Simulation summary

## a-SiO2 (4.1 OH/nm²), band of the N-C stretch of CH2 bonded to C and N (mixed with the N-C stretch of CH3 bonded to N; one mode per cell) at the reacting site before the step O-H* + (O)2Hf(NEtMe)2* → (O)3Hf(NEtMe)* + HNEtMe (earlier: Hf(NEtMe)4 binds at O-H and loses NEtMe as HNEtMe, then the grafted group loses NEtMe as HNEtMe to another O-H), lateral cell size 1.5 nm²
GGA-PBEsol results
remark: one small patch, and a learned potential made the glass
average bond length for the stretching mode: 1.460 Å

## uncovered (110) face of molybdenum, band of the symmetric Mo-Si stretch of SiH bonded to three Mo (one mode per cell) at the reacting site after the step SiH4 → SiH3* + H*, lateral cell size 1.1 nm²
r2SCAN+rVV10 results
remark: the product may have lower forms
average bond length for the stretching mode: 2.536 Å
Cartesian IFC between the bonded atoms in the bond direction: 5.2 eV/Å²

## Si(111) covered with hydrogen except at the reacting site, band of the Si-H stretch of SiH bonded to three Si (2 modes per cell) beside the reacting site before the step SiHCl3(g) → SiHCl2* + Cl* (at two neighbouring top atoms (bare Si and bare Si)), lateral cell size 1.2 nm²
GGA-PBEsol results
average bond length for the stretching mode: 1.508 Å

## β-Si3N4(0001) surface terminated with 6.0 NH2 and 6.0 NH per nm², band of the antisymmetric Si-N stretch of NH bonded to two Si (one mode per cell) at the reacting site before the step N-H* + HfCl4 → N-HfCl3* + HCl, lateral cell size 1.5 nm²
GGA-PBEsol results
average bond length for the stretching mode: 1.718 Å

## a-InGaZnO4 (6.9 OH/nm²), band of the Ga-O stretch of O bonded to Ga and Mo (mixed with the Mo-O stretch of O bonded to Ga and Mo; one mode per cell) at the reacting site before the step O-H* + O-MoO2Cl* → (O)2MoO2* + HCl (earlier: MoO2Cl2 binds at O-H and loses Cl as HCl), lateral cell size 1.2 nm²
r2SCAN+rVV10 results
remark: one small patch, and a learned potential made the glass
average bond length for the stretching mode: 1.831 Å
Cartesian IFC between the bonded atoms in the bond direction: 12.2 eV/Å²